Simulation summary

At the r²SCAN+rVV10 level, an isolated W adatom on a pseudomorphic Au monolayer on Ru(0001) (remark: not checked against measurements; the adatom is metastable, as it's lower once it enters or rearranges the surface; a lower route may have been missed; functionals disagree on its spin; the added element's arrangement is assumed) shows an exchange-mechanism migration barrier of the adatom at the surface of 0.412 eV.

At the r²SCAN+rVV10 level, an isolated Co adatom on Ta(110) with 25% Ge in the top layer (remark: not checked against measurements; the adatom is metastable, as it's lower once it enters or rearranges the surface; it may sink or react before it hops; the clean slab's structure differs between functionals; the added element's arrangement is assumed) shows an exchange-mechanism migration barrier of the adatom at the surface of 0.489 eV.